First-principles data

With rev-vdW-DF2, we obtain for SiMe3(OMe) adsorbed on W(110), with half a layer of O in threefold hollows (2×1) (associative (non-dissociative) adsorption at 0.88 nm⁻²) (remark: at best metastable, as a reacted form is lower in r2SCAN+rVV10) a shortest bond from adsorbate O to surface W of 2.53 Å.